When Sb_2 on bare Si(100)-p(2×2) with tilted (buckled) dimers (lowest form found, unreacted with the surface) is calculated with HSE06+D3(BJ)//r2SCAN+rVV10 (remark: the same calculation in r2SCAN+rVV10 missed its lab check; the intact adatom is only metastable), the −E$_{form}$ per atom of the adsorbed cluster, relative to isolated adatoms (positive = stable) is 0.80 eV and the energy required to detach a single atom from the cluster onto the bare surface as an isolated adatom is 1.59 eV.